When the reaction Ru(Me-amd)2(CO)2* → Ru(Me-amd)2(CO)* + CO* on Ru(10-15) (Me-amd: N,N'-dimethylacetamidinate) is calculated with harmonic transition-state theory on r²SCAN+rVV10//rev-vdW-DF2 (remark: the same calculation in rev-vdW-DF2 missed its lab check on barriers; DFT didn't follow the whole path), the log10 of the forward rate coefficient in s⁻¹ at 200 °C is 7.1, the log10 of the forward rate coefficient in s⁻¹ at 300 °C is 8.1, the log10 of the forward rate coefficient in s⁻¹ at 400 °C is 8.8, the log₁₀(k_−1/s⁻¹), reverse step, per site with θ = 1 for each reacting adsorbate, T = 300 °C is -3.3 and the base-10 logarithm of the reactive sticking coefficient at 300 °C is 0.0.

We ran HSE06 on a Si dangling bond (backed by three Si) with N in place of the Si near the interface of nitrided SiO2 on Si(001) (1.4 Å into the Si from interface 1) (remark: one site in one model; not checked against measurements) and found that its passivation reaction energy (negative if exothermic) exchanging atoms with N2 molecules and Si (Fermi level at mid-gap of Si) is -0.79 eV.

We ran PBEsol on HSE06 geometries on interstitial C in monoclinic HfO2 (space group P21/c) (charge -1, spin 1/2, about C1 symmetry, nucleus: Hf with 7 O at 2.05 to 2.24 Å, 4.79 Å from the atom with the most spin) (remark: this charge is never the stable one) and found that its Voronoi spin population of the atom is 0.005 electrons.

When the reaction Mo(C6H6)2* + O* → Mo(cyclo[CCHCHCHCHCH])(C6H6)* + OH* on Mo(321) is calculated with optB88-vdW//rev-vdW-DF2 (remark: the same calculation in rev-vdW-DF2 missed its lab check), the activation energy relative to the separately adsorbed reactants is 1.97 eV.